Calculated properties

- O_i near the interface between amorphous Al2O3 and β-Ga2O3(-201), 0.7 Å into the β-Ga2O3 from interface 1, bonded to 3 Ga at charge +1, bonded to 3 Ga at charge -2: r2SCAN (remark: one site in one model; shallow levels aren't counted; the defect moves or rebonds away from this site; its depth differs with its charge) thermodynamically stable charge state with Fermi level at the valence band edge of β-Ga2O3 1 e, preferred charge state for Fermi level at CBM (β-Ga2O3) -2 e
- V_O + 2F defect close to the β-Ga2O3(-201)/amorphous SiO2 interface, β-Ga2O3, 1.0 Å from interface 1: HSE06 (remark: one site in one model; shallow levels aren't counted) thermodynamically stable charge state with Fermi level at the valence band edge of β-Ga2O3 1 e, preferred charge state for Fermi level at CBM (β-Ga2O3) 0.00 e